First-principles data

mu-Ta7Fe6 was studied in MACE-MPA-0 (machine-learned potential), where its formation energy from the elements equals -0.18 eV atom⁻¹.
Neutral Zn_Cu in monoclinic Cu2ZnO4 (space group C2/c, monoclinic) (simulation box of 28 atoms) was studied in DFT-r2SCAN, where its mean outward displacement of first-shell atoms from the defect site equals 0.083 angstrom and its max. displacement of host atoms equals 0.102 angstrom.
Bi substituting for As in Hf4C2AsS (space group P-6m2) (1 in 4) was studied in DFT-HSE06, where its DOS near EF (about ±0.4 eV) equals 0.246 states/eV per atom.
Within PET-OMat-S (machine-learned potential), neutral V_Zr (site 1 of 2) in orthorhombic Zr3TiN4 (space group Cmmm, orthorhombic) (vs. pure elements, 32 atoms/cell) is found to have a formation energy of 2.40 eV.
Within DFT-PBEsol, Ge_O in rhombohedral Ca4IrO6 (space group R-3c, rhombohedral) (site fraction 1/24) is found to have a substitutional energy of 5.39 eV.
Within DFT-PBEsol, Ta3Nb8 (space group C2/m) is found to have a Debye temperature from elastic wave velocities of 252.5 K.
A (11-20) slab of rhombohedral Ru3Rh3Co (space group R3m, rhombohedral) (slab thickness = 5.3 Å) was studied in MACE-MPA-0 (machine-learned potential), where its surface energy per unit area equals 2.51 J m⁻².
Within r2SCAN+D4, a neutral Ga vacancy in GaAlSe3 (space group R3c) (30-atom cell, from the pure elements) (remark: doubtful: it includes the strain energy of another functional's geometry) is found to have a formation energy of 3.81 eV.
Within WC, orthorhombic Sc3Al2As3Se3 (space group Pmm2, orthorhombic) is found to have a formation energy from the elements of -0.87 eV atom⁻¹.
Within MS1, trigonal HfWN (space group P3m1, trigonal) is found to have a DOS near EF (about ±0.2 eV) of 0.298 states/eV per atom and a mean Fermi velocity ⟨vF⟩ of 6.537 10⁵ m/s.
Within HISS, a (10-11) slab of rhombohedral BaCaBiBr (space group R-3m, rhombohedral) (slab thickness = 9.0 Å) is found to have a calculated band gap Eg of 2.21 eV.
Neutral V_Mn in tetragonal MnNi5P (space group P4/mmm, tetragonal) (vs. pure elements, 28 atoms/cell) was studied in r2SCAN+rVV10, where its formation energy equals 3.24 eV.
Within r2SCAN0, bronze-phase titanium(IV) oxide is found to have a calculated max. energy gap near EF of 5.561 eV and a calculated energy gap between occupied and unoccupied states of 5.561 eV. In experiments on it, the band gap is 3.0 eV (TiO2 (B), n-type).
The (100) surface of Ca2Rh2Sb (space group C2/c) (9.6 Å film) was studied in optPBE-vdW, where its WF equals 3.52 eV.
trigonal Ta2NbSi3C6 (space group P3m1, trigonal) was studied in DFT-r2SCAN, where its lattice constant a equals 3.210 angstrom and its unit cell dimension c equals 16.41 angstrom.
Within HSE12, a (11-20) slab of rhombohedral VTa2NbC4 (space group R-3m, rhombohedral) (slab thickness = 4.6 Å) is found to have a DOS near EF (about ±0.2 eV) of 0.353 states/eV per atom.
The (100) surface of HfZr2N (space group Cmc21) (8.0 Å film) was studied in MACE-MPA-0 (machine-learned potential), where its surface energy per unit area equals 1.97 J m⁻².
rhombohedral RbNa2Au3BiSb (space group R3m, rhombohedral) was studied in DFT-PBEsol, where its GH equals 14.82 GPa, its Hill Young's modulus EH equals 37.62 GPa, its frequency of the highest optical mode at Γ in the computed cell equals 187.8 cm⁻¹, its excess enthalpy over a mechanical mixture of R-3m RbNa2Au3Bi2 and R-3m RbNa2Au3Sb2 equals 1.094 meV atom⁻¹, its Poisson's ratio (Hill) equals 0.269 and its longitudinal acoustic velocity (polycrystalline average) equals 2.392 km/s.
Within PET-MAD-S 1.6 (machine-learned potential), As_Bi (site 1 of 2) in orthorhombic Ba2Bi2O7 (space group Imma, orthorhombic) (site fraction 1/8) is found to have a substitutional energy of -0.67 eV.
Within vdW-DF3-opt2, trigonal BaMg2PNO8 (space group P3, trigonal) is found to have a volume of 14.5 Å3/atom.
Mo_Sn in alpha-elemental tin (space group Fd-3m, cubic) (site fraction 1/32) was studied in r2SCAN+rVV10 (remark: doubtful: the average over energy may be far from the value at the Fermi level itself, and can even change the other way), where its DOS near EF (about ±0.4 eV) equals 0.102 states/eV per atom and its degree of spin polarisation around EF equals 31.93 %.
Within rVV10, a sheet of triclinic CuC3NH4I (space group P-1, triclinic) (1 monolayer) is found to have a formation energy from the elements of -0.16 eV atom⁻¹.
A sheet of FePd2O6 was studied in DFT-r2SCAN (remark: doubtful: the cell's symmetry or starting geometry may have kept it from a lower structure), where its DOS near EF (about ±0.4 eV) equals 0.319 states/eV per atom and its degree of spin polarisation around EF equals 91.04 %.
Within DFT-PBEsol, a (001) film of AuAg4 (thickness ≈ 10 Å, indexed as {100} in the underlying cubic cell, Cu substituted for the outermost Ag) is found to have a mean distance to the closest neighbouring atom of 2.667 angstrom, a distance between the outermost atomic planes of 7.513 angstrom and a nearest-neighbour separation between a substitutional atom and the host film of 2.620 angstrom.